DFT results

[r²SCAN+rVV10] cesium rubidium platinum telluride Cs5RbPtTe2 [Pm, #6], (10-1) facet: surface energy per unit area = 0.29 J m⁻²
[r²SCAN] tantalum rhenium carbide Ta4Re4C [P4/mmm, #123], (001) facet: surface energy per unit area = 2.74 J m⁻²
[r²SCAN] Li2Cu8Mg2As4S13 [I222], (100) surface: surface energy per unit area = 0.39 J m⁻²
[r²SCAN] FeCr2O4 [I41/amd], (211) surface (remark: may be polar): surface energy per unit area = 1.58 J m⁻²
[r²SCAN] Mg2RhTiTaO8(31-1) [C2, #5]: surface energy per unit area = 1.13 J m⁻²
[r²SCAN] Sr3AsBr3(110) [Pm-3m, #221]: surface energy per unit area = 0.46 J m⁻²
[r²SCAN] Ta-Rh-Pt compound TaRhPt [Pnma, #62], (101) facet: surface energy per unit area = 2.22 J m⁻²
[r²SCAN] magnesium hafnium sulfide MgHfS2 [P63/mmc, #194], (10-11) facet (remark: may be polar): surface energy per unit area = 0.97 J m⁻²
[r²SCAN+rVV10] WO2F2 [R3c], (01-12) surface: surface energy per unit area = 0.57 J m⁻²
[r²SCAN] rhodium platinum germanide RhPt6Ge [Cmcm, #63], (151) facet: surface energy per unit area = 1.63 J m⁻²
[r²SCAN] zirconium tin oxide Zr5Sn3O [P63/mcm, #193], (11-22) facet: surface energy per unit area = 1.39 J m⁻²
[r²SCAN] ordered CuSiAsSe0.25S0.75(010) [Cm, #8]: surface energy per unit area = 0.69 J m⁻²
[r²SCAN] KGaP2 [P212121], (001) surface: surface energy per unit area = 0.25 J m⁻²
[r²SCAN+rVV10] calcium magnesium tin telluride CaMgSnTe3 [P3m1, #156], (11-20) facet: surface energy per unit area = 0.58 J m⁻²
[r²SCAN] Ga4GeAs3(111) [P-43m, #215]: surface energy per unit area = 0.67 J m⁻²
[r²SCAN] Zr-Ni-Sn compound Zr6Ni7Sn6 [C222, #21], (110) facet: surface energy per unit area = 1.97 J m⁻²
[r²SCAN] yttrium tungsten oxide YWO4 [P2/c, #13], (11-1) facet: surface energy per unit area = 0.83 J m⁻²
[r²SCAN] La2Th3Ge3C(10-10) [P63/mcm, #193]: surface energy per unit area = 1.02 J m⁻²
[r²SCAN] Nb2W5C4O2N2(0001) [P63/mmc, #194]: surface energy per unit area = 2.08 J m⁻²
[r²SCAN] Pt-Ag compound PtAg3 [I4/mmm, #139], (213) facet: surface energy per unit area = 1.21 J m⁻²
[r²SCAN] Os-V-Ga compound Os2VGa [Fm-3m, #225], (111) facet: surface energy per unit area = 3.17 J m⁻²
[r²SCAN] LaNb3O9 [Pna21], (010) surface: surface energy per unit area = 0.88 J m⁻²
[r²SCAN+rVV10] Li3IrPd4Cd4In4(201) [P4/mmm, #123]: surface energy per unit area = 1.21 J m⁻²
[r²SCAN] Nb11VSi11B(001) [Imm2, #44]: surface energy per unit area = 1.83 J m⁻²